We ran PBEsol on ordered BaZr₀.₅Ti₀.₅O₃ [Fm-3m] (biaxially strained by +0.8% in the (110) plane) and found that its volume is 13.7 Å³ per atom. When SnFeLa₂S₆ [Fm-3m] is calculated with RPBE, the calculated band gap is 0.00 eV.